Computed values

- adsorbate-free Ru(0001), surface Ru atom (bonded to 9 Ru, and to Br of the adsorbate; level with the adsorbate-free surface's top heavy atom; one of 3 alike) beside reacted HBr (split into Br (on Ru) and H (on Ru)), surface concentration Γ = 0.99 nm⁻²: r2SCAN ΔSCF on r2SCAN+rVV10 geometries (remark: other products may be lower) core-level Ru 3d5/2 binding energy (from the Fermi level, calibrated to one measured line) 279.67 eV, core-level Ru 3d5/2 binding-energy shift (relative to the substrate's own line) -0.33 eV, initial-state part of the Ru 3d5/2 shift (relative to the substrate's own line) -0.27 eV, final-state (screening) part of the Ru 3d5/2 shift (relative to the substrate's own line) -0.06 eV